DFT results

PET-MAD-S 1.6 (machine-learned potential) gives Al2InO6Sc (P2_1/c) a frequency of the lowest Γ-point optical mode (negative values denote imaginary frequencies) of -99.34 1/cm.
PBE predicts that AlGaP2 (P-4m2) ((001)-plane biaxial strain: +0.5%) has a frequency of the lowest Γ-point optical mode (negative values denote imaginary frequencies) of 94.31 1/cm.
LDA gives Cl6TeTl2 (Fm-3m) (uniaxial strain ε = -2% along [001]) a frequency of the lowest Γ-point optical mode (negative values denote imaginary frequencies) of -48.36 1/cm.
LDA gives a 2D sheet of O2Ti a frequency of the lowest Γ-point optical mode (negative values denote imaginary frequencies) of 204.4 1/cm.
PBEsol gives SSeZn2 (R3m) (ε = +2.4% along [0001], all other strain components zero) a frequency of the lowest Γ-point optical mode (negative values denote imaginary frequencies) of 63.55 1/cm.
PET-OMat-S (machine-learned potential) predicts that HfNiSi2 (Pmn2_1) has a frequency of the lowest Γ-point optical mode (negative values denote imaginary frequencies) of 78.78 1/cm.
MACE-MPA-0 (machine-learned potential) gives CN2Nb2Ta (P3m1) a frequency of the lowest Γ-point optical mode (negative values denote imaginary frequencies) of 111.8 1/cm.
PET-OMat-S (machine-learned potential) predicts that zinc-blende SiSn (uniaxial strain ε = +1% along [111]) has a frequency of the lowest Γ-point optical mode (negative values denote imaginary frequencies) of 332.0 1/cm.
In the lab, BaO3Ti (Pm-3m) shows a refractive index of 2.4 (cubic perovskite, single crystal). In the lab, BaO3Ti (P4mm) shows an electronic permittivity of 5.76 (square of refractive index) and a size of the birefringence of 0.097 (single crystal, at 450 nm). PBEsol predicts that cubic perovskite BaO3Ti has a frequency of the lowest Γ-point optical mode (negative values denote imaginary frequencies) of -186.4 1/cm, a ⟨ε∞⟩ of 6.727, a directionally averaged long-wavelength refractive index of 2.594 and a linear birefringence (e-ray index minus o-ray index) of 0.000.
PET-OMAD-S (machine-learned potential) predicts that Cl6NbRb2 (Fm-3m) has a frequency of the lowest Γ-point optical mode (negative values denote imaginary frequencies) of 39.16 1/cm.
MACE-MPA-0 (machine-learned potential) gives Fe5Pt3 (Im-3m) a frequency of the lowest Γ-point optical mode (negative values denote imaginary frequencies) of -35.24 1/cm.
PBEsol predicts that a 2D sheet of BrCuTe2 has a frequency of the lowest Γ-point optical mode (negative values denote imaginary frequencies) of 37.59 1/cm.
GFN1-xTB (tight binding) predicts that SSeZr (P3m1) (uniaxial strain ε = +2.4% along [11-20]) (remark: doubtful: it relaxed to a cell whose proportions differ from the given one's by over 8%) has a frequency of the lowest Γ-point optical mode (negative values denote imaginary frequencies) of 116.3 1/cm.
PET-OMAD-S+D3(BJ) (machine-learned potential) predicts that KLaMgO6W (F-43m) has a frequency of the lowest Γ-point optical mode (negative values denote imaginary frequencies) of -170.0 1/cm.
GFN1-xTB (tight binding) gives Ge3Sn (P-3m1) ((0001)-plane biaxial strain: +0.8%) a frequency of the lowest Γ-point optical mode (negative values denote imaginary frequencies) of 30.14 1/cm.
SevenNet-l3i5 (machine-learned potential) predicts that CoNiRu2 (Cm) has a frequency of the lowest Γ-point optical mode (negative values denote imaginary frequencies) of 85.59 1/cm.
MACE-MPA-0 (machine-learned potential) gives O4RuTi (P2_1/c) a frequency of the lowest Γ-point optical mode (negative values denote imaginary frequencies) of -109.2 1/cm.
r2SCAN+D3(BJ) gives a sheet of GaS a frequency of the lowest Γ-point optical mode (negative values denote imaginary frequencies) of 72.45 1/cm.
PBEsol+D3(BJ) predicts that InN has a frequency of the lowest Γ-point optical mode (negative values denote imaginary frequencies) of 75.70 1/cm.
PBEsol predicts that Pb6S5Se (P-6m2) has a frequency of the lowest Γ-point optical mode (negative values denote imaginary frequencies) of 22.19 1/cm.
EAM (force field) gives L10 NiCu (P4/mmm) (-0.8% biaxial strain in the (001) plane) a frequency of the lowest Γ-point optical mode (negative values denote imaginary frequencies) of 181.6 1/cm.
PBEsol predicts that AgCu2Sn (Fm-3m) has a frequency of the lowest Γ-point optical mode (negative values denote imaginary frequencies) of 120.8 1/cm.
Stillinger-Weber (force field) predicts that HgSe2Te2Zn3 (Pmm2) has a frequency of the lowest Γ-point optical mode (negative values denote imaginary frequencies) of 51.70 1/cm.
LDA gives CdTe ((001)-plane biaxial strain: +1.5%) a frequency of the lowest Γ-point optical mode (negative values denote imaginary frequencies) of 146.8 1/cm.
PBE predicts that Bi2GeS2Te2 (I-4m2) has a frequency of the lowest Γ-point optical mode (negative values denote imaginary frequencies) of -157.2 1/cm.
GFN1-xTB (tight binding) gives AsGa2P (P3m1) a frequency of the lowest Γ-point optical mode (negative values denote imaginary frequencies) of 59.10 1/cm.
As measured, O2Si (C2/c) has a refractive index of 1.52 (moganite, at 589 nm, mean index). As measured, O2Si (phase not stated) has an electronic permittivity of 2.3 (square of refractive index). PBEsol gives coesite (O2Si) a frequency of the lowest Γ-point optical mode (negative values denote imaginary frequencies) of 73.26 1/cm, a ⟨ε∞⟩ of 2.669 and a directionally averaged long-wavelength refractive index of 1.634.
PBEsol predicts that perovskite-type NbO3Rb (Amm2) (uniaxial strain ε = -2.4% along [001]) has a frequency of the lowest Γ-point optical mode (negative values denote imaginary frequencies) of -146.6 1/cm, a ⟨ε∞⟩ of 5.688 and a directionally averaged long-wavelength refractive index of 2.385.
PBEsol gives B2NP (R3m) (+1.6% biaxial strain in the (11-20) plane, other dimensions held) a frequency of the lowest Γ-point optical mode (negative values denote imaginary frequencies) of 292.7 1/cm.
rev-vdW-DF2 gives S4SnTa (P-6m2) a frequency of the lowest Γ-point optical mode (negative values denote imaginary frequencies) of -26.81 1/cm.
LDA gives HfTiGe2 (Pmma) a frequency of the lowest Γ-point optical mode (negative values denote imaginary frequencies) of 38.75 1/cm.
rigid-ion Morse (force field) predicts that O4SiTi (P2) has a frequency of the lowest Γ-point optical mode (negative values denote imaginary frequencies) of 31.95 1/cm.